DFT results

Mg2 Rh1 Sr1(001) surface (#63), thickness t = 16.0 Å by HSE06 → mean density of states in a window of roughly ±0.2 eV centred on E$_{F}$ 0.389 states/eV per atom
Na2Tl3Br5, (100) film, about 13 Å thick (on the ordered crystal's own axes) by HSE12+SOC → computed E$_{g}$^dir 3.609 eV
Zn2Ti3O8 (C2/m), Sb substituting for Zn, 1 in 4 by DD-RSH-CAM → computed width of the largest electronic gap close to E$_{F}$ 2.375 eV, computed occupied-unoccupied gap 2.375 eV, M$_{tot}$ per cell 1 μB, largest local magnetic moment (spin contribution) 0.365 μB
ZrTa3Al2C2 (P3m1), (11-20) surface, 4.7 Å film by PBEsol → computed bandgap 0.00 eV